DFT results

amorphous HfO2 with 6.7 OH per 100 Å² of surface, tetrakis(ethylmethylamido)hafnium adsorbed on a full inhibitor layer of acetylacetone (enol) (bound by Hacac + OH* → C5H7O2* + H2O; 3.3 per nm²), 1.19 nm² periodic slab model by transition-state theory on r2SCAN+rVV10 (remark: not checked against measurements; crowded by its periodic images; one patch of a glass that a learned potential made; with estimated vibrations) => log10 of the rate constant for non-dissociative desorption in s⁻¹ at 150 °C 12.7
W(110) (clean surface), Mo(CO)6 adsorbed on a full inhibitor layer of benzenethiol (bound by PhSH → C6H5* + S* + ½ H2; 2.0 per nm²), less one molecule per cell,, 1.48 nm² periodic slab model by transition-state theory on r2SCAN+rVV10 (remark: not checked against measurements; with estimated vibrations) => log10 of the rate constant for non-dissociative desorption in s⁻¹ at 150 °C 11.5
amorphous TiO2 with 4.1 OH per 100 Å² of surface, tricarbonyl(trimethylenemethane)ruthenium adsorbed on a full inhibitor layer of ethanol (bound by EtOH + OH* → C2H5O* + H2O; 4.1 per nm²), less one molecule per cell,, 1.46 nm² periodic slab model by transition-state theory on rev-vdW-DF2//r2SCAN+rVV10 (remark: not checked against measurements; one patch of a glass that a learned potential made; with estimated vibrations) => log10 of the rate constant for non-dissociative desorption in s⁻¹ at 150 °C 12.7
clean (100) surface of TiN, (1-ethyl-1,4-cyclohexadiene)(ethylbenzene)ruthenium adsorbed on a full inhibitor layer of acetic acid (bound by AcOH → C2H3O2* + ½ H2; 5.6 per nm²), 1.78 nm² periodic slab model by transition-state theory on r2SCAN+rVV10 (remark: not checked against measurements; its electronic state is in doubt; with estimated vibrations) => log10 of the rate constant for non-dissociative desorption in s⁻¹ at 150 °C 12.9